Calculated properties

Compound; Symmetry; Theory; Remark; Computed energy band gap [eV]
Cu5Al; P-62m; r²SCAN; -; 0.00
Na2SiP2; Ibam; HSE; -; 1.58
hexagonal Cu₂MgPr; P6₃/mmc; r²SCAN; 4f levels left out; 0.00
rhombohedral ZnNb₅Zr₂; R3̄m; r²SCAN; -; 0.00
tetragonal Mo₂Ti₃Si₃C; P4/mmm; r²SCAN; -; 0.00
hexagonal KSiP; P6₃mc; r²SCAN; -; 1.09
orthorhombic Cs₂Te₂; Cmmm; HSE; -; 1.13
YAs2O4I; Amm2; G0W0 with spin-orbit coupling; -; 3.45
rhombohedral BAsO₃; R3c; HSE; -; 5.45
monoclinic NbTlOBr₄; C2; HSE; -; 1.72
K2CeBr6; P-31m; HSE; -; 2.58
monoclinic Hf₃SiO₈; Cm; r²SCAN; -; 5.11
Li4TiCuP3; Imm2; DD-r2SCANH with spin-orbit coupling; -; 1.58
SrTiCl6; R-3; HSE; -; 3.46
WTe2O7; Pmn21; G0W0 with spin-orbit coupling; -; 4.81
YBi3O6; Pmn21; HSE; -; 3.21